DFT results

We ran r2SCANh on HgCu<sub>2</sub>SiS<sub>2</sub>TeSe (P1) (-4.5% biaxial strain in the (001) plane, other dimensions held) and found that its calculated energy band gap is 1.44 eV.
We ran AM05 on B2 RhAl (Pm-3m) (-0.75% biaxial strain in the (001) plane) and found that its volume per atom is 13.0 Å^3/atom.